DFT results

With r2SCAN meta-GGA, we obtain for ZnO (P63mc) with Bi on 1.39% of the Zn sites (5.9×10²⁰ cm⁻³) (periodic array of neutral dopants, at the undoped r2SCAN lattice, no spin-orbit coupling) (remark: not checked against measurements) an electron–dopant scattering potential (rms matrix element × cell volume) for states 0.40 Å⁻¹ apart and 0.54 eV from the band edge of 160 eV Å³. Calculations on Mo2C in Pbcn (ζ-Fe2N prototype, lattice axes ordered a < c < b, tensile loading along [001], transverse and shear stresses relaxed) with r2SCAN meta-GGA yield a lowest phonon frequency at 10% tensile strain (small-supercell wavevectors, translational modes excluded, negative if imaginary) of 2.70 THz and a lowest phonon frequency at 12.5% tensile strain (small-supercell wavevectors, translational modes excluded, negative if imaginary) of 1.83 THz. Calculations on a Ga atom (bonded to 4 O; 3.22 Å from the defect) at interstitial H (charge +1; as a hydroxyl; nearest metals Ga at 2.3 Å, In at 2.8 Å, Ga at 3.0 Å, Zn at 3.1 Å and Ga at 3.2 Å) in a-In–Ga–Zn–O with cation ratio In:Ga:Zn = 1:4:1 with r2SCAN meta-GGA (remark: not checked against measurements; a learned potential made the glass; includes a lasting rearrangement of the glass; without the cell's charged background, about 0.2 eV higher per unit of positive charge; with the core hole its sign may differ) yield an initial-state gallium 1s core-electron binding energy minus its mean value in the film without defects of -0.48 eV and an initial-state ΔBE(Ga 1s) vs. the same atom without the defect of -0.03 eV. Calculations on Ti(N(CH3)2)3Cp adsorbed on Si-terminated C54-TiSi2(111) precovered with 2.8 (Cp) per nm² (simulation cell of 1.82 nm² in the surface plane) with rev-vdW-DF2 (remark: this method missed its lab check on clean surfaces; it binds differently on the clean surface) yield a ΔΔE_ads vs. clean surface (positive = weaker binding) of 0.55 eV. Calculations on surface-bound NiI2 on aluminum-terminated Ni2Al3(10-11) with detailed balance with unit sticking on optB88-vdW//rev-vdW-DF2 (remark: the same calculation in rev-vdW-DF2 missed its lab check on binding energies) yield a log10 of the desorption rate constant in s⁻¹ at 200 °C of -41.6, a log10 of the desorption rate constant in s⁻¹ at 300 °C of -31.4 and a log10 of the desorption rate constant in s⁻¹ at 400 °C of -24.2. With rev-vdW-DF2, we obtain for CH3O(ads) on Rh(100) (simulation cell of 1.16 nm² in the surface plane) (remark: a forced packing, past saturation) a mean formation energy per adsorbate at 11.2 per nm², referenced to CH4(g), H2O(g) and H2(g) of 1.42 eV. With HSE06 hybrid DFT, we obtain for interstitial Li complexed with Li substituting for Ga in GaN (most stable geometry for each charge state) (remark: not checked against measurements) a formation energy change ΔE_form of the defect in charge state 0 for a -1.5% hydrostatic change in cell volume of 104 meV, a formation energy change ΔE_form of the defect in charge state 0 for a +1.5% hydrostatic change in cell volume of -109 meV, a strain-induced shift in formation energy under -2% in-plane biaxial strain on (001), charge state q = 0 of 282 meV, a strain-induced shift in formation energy under +2% in-plane biaxial strain on (001), charge state q = 0 of -317 meV, a formation energy at -1% strain under [100] uniaxial stress relative to the unstrained crystal, charge state 0, energetically most favourable orientation of 32 meV and a formation energy at +1% strain under [100] uniaxial stress relative to the unstrained crystal, charge state 0, energetically most favourable orientation of -61 meV. With rev-vdW-DF2, we obtain for the band of the antisymmetric Ru-C stretch of C bonded to O and Ru (mixed with the skeletal bend at Ru bonded to six C and O; one mode per cell) at the reacting site after the step Ru(chd)(CO)3 → Ru(chd)(CO)2* + CO (chd = 1,3-cyclohexadiene) on hydroxylated α-Al2O3(0001), with 15.3 bridging OH per nm² (1.4 nm² cell) (remark: the product may have lower forms) an average length of the bonds undergoing the stretching vibration of 1.883 angstrom.